{"formula": "NaNbOH3", "sg": "P-1", "case": "at 9 GPa", "xc": "RPBE", "density of electronic states g(E) within roughly 0.4 eV on either side of the Fermi level [states/eV per atom]": 0.225}
{"formula": "Sn2C3Si3", "sg": "P3m1", "xc": "MACE-MPA-0 (machine-learned potential)", "polycrystalline shear modulus in the Voigt-Reuss-Hill approximation [GPa]": 34.72, "modulus of elasticity (Hill average) [GPa]": 92.78, "elastic constant C11 [GPa]": 146.9, "elastic constant C12 [GPa]": 66.74, "elastic constant C13 [GPa]": 60.53, "elastic constant C33 [GPa]": 183.0}
{"formula": "AlHf2VO8", "sg": "I-4", "case": "+3.6% biaxial strain in the (001) plane", "xc": "PBE", "unit-cell parameter a [Å]": 5.085, "length of lattice vector c [Å]": 10.19, "crystal density [g cm⁻³]": 7.095, "mean nearest-neighbour (NN) spacing [Å]": 1.879, "minimum distance from V to its nearest neighbors [Å]": 1.769, "longest V bond length in the first coordination shell [Å]": 1.769}
{"formula": "NbP (niobium phosphide)", "sg": "I41md", "case": "-0.8% biaxial strain in the (100) plane", "xc": "PBE", "average volume per atom [A^3/atom]": 15.8}
{"formula": "LiPt4Au2Cd", "sg": "Pmmm", "case": "+2.4% biaxial strain in the (001) plane", "xc": "PBE", "average volume per atom [A^3/atom]": 16.6}
{"formula": "RuCoSnAl", "sg": "P4mm", "case": "+2% biaxial strain in the (001) plane", "xc": "PBE", "average volume per atom [A^3/atom]": 14.8}
{"formula": "PtNi5", "sg": "Cmmm", "case": "no spin", "xc": "PBE", "energy with respect to the ferromagnetically initialized state [meV per Ni atom]": 58.98}
{"formula": "B2 SiRu", "case": "-0.8% biaxial strain in the (001) plane", "xc": "PET-OMat-S (machine-learned potential)", "energy difference ΔE with respect to the unstrained lattice [meV atom⁻¹]": 2.868, "average in-plane stress (σxx + σyy)/2 (tensile > 0) [GPa]": -4.555}
{"formula": "CsKHfF6", "sg": "P3m1", "case": "+1.2% biaxial strain in the (0001) plane", "xc": "PBE", "energy difference ΔE with respect to the unstrained lattice [meV atom⁻¹]": 0.775, "average in-plane stress (σxx + σyy)/2 (tensile > 0) [GPa]": 0.527}
{"formula": "NiSBr", "case": "2D slab", "xc": "PBE", "electron work function [eV]": 5.26}
{"formula": "IrPtGe2", "sg": "Pmc21", "case": "-1.2% biaxial strain in the (010) plane", "xc": "r²SCAN", "density of electronic states g(E) within roughly 0.2 eV on either side of the Fermi level [states/eV per atom]": 0.147}
{"formula": "alpha-SnO", "sg": "P4/nmm", "xc": "LDA", "density of electronic states g(E) within roughly 0.2 eV on either side of the Fermi level [states/eV per atom]": 0.046}
{"formula": "wurtzite GaN", "sg": "P63mc", "xc": "PBEsol", "frequency of the lowest Γ-point optical mode (negative values denote imaginary frequencies) [cm⁻¹]": 136.4}
{"formula": "Cu2ZnHfSe4", "sg": "I-4", "case": "-2% uniaxial strain along [001]", "xc": "PBEsol", "energy difference ΔE with respect to the unstrained lattice [meV atom⁻¹]": 1.001, "σ_uniaxial (tensile > 0) [GPa]": -0.685}
{"formula": "WGe2SiO8", "sg": "Imm2", "case": "at 4 GPa", "xc": "LDA", "density of electronic states g(E) within roughly 0.4 eV on either side of the Fermi level [states/eV per atom]": 0.219}
{"formula": "SnPbZr2O6", "sg": "Pmm2", "case": "+0.75% uniaxial strain along [010]", "xc": "PBE", "longest Zr bond length in the first coordination shell [Å]": 2.366, "average strain perpendicular to the loading direction [%]": -0.287}
{"formula": "ScIn3N4", "sg": "Pm-3m", "xc": "PET-OMAD-S (machine-learned potential)", "polycrystalline shear modulus in the Voigt-Reuss-Hill approximation [GPa]": 107.9, "modulus of elasticity (Hill average) [GPa]": 270.5, "elastic constant C11 [GPa]": 299.6, "elastic constant C12 [GPa]": 124.7, "elastic constant C44 [GPa]": 124.1, "polycrystalline Poisson's ratio ν (Hill average)": 0.254}
{"formula": "marcasite-type FeSe2", "sg": "Pnnm", "xc": "GW (G₀W₀@PBE)", "theoretical Eg (direct) [eV]": 0.828}
{"formula": "NiMo", "sg": "P4/mmm", "xc": "PBEsol", "bulk modulus [GPa]": 262}
{"formula": "Re2CoSi", "sg": "F-43m", "xc": "PET-OMat-S (machine-learned potential)", "remark": "without LO-TO splitting", "highest optical phonon frequency at Γ [cm⁻¹]": 241}
{"formula": "Hf5N5O2", "sg": "C2/m", "case": "+0.8% biaxial strain in the (001) plane", "xc": "PET-OMat-S (machine-learned potential)", "energy difference ΔE with respect to the unstrained lattice [meV atom⁻¹]": 2.495, "average in-plane stress (σxx + σyy)/2 (tensile > 0) [GPa]": 4.261}
{"formula": "LiCuHgI4", "sg": "P222", "xc": "MACE-MPA-0 (machine-learned potential)", "bulk modulus [GPa]": 14}
{"formula": "willemite-II silicon nitride", "sg": "I-43d", "xc": "PBE+D3", "remark": "doubtful: it includes the strain energy of another functional's geometry", "formation enthalpy [eV per atom]": -1.13, "experiment": "Si3N4 (β, P63): formation enthalpy -827.8 kJ/mol, or -1.226 eV/atom"}
{"formula": "LaCrGe2", "sg": "Cmcm", "xc": "PBE", "net magnetic moment μ [Bohr magnetons per atom]": 0.87}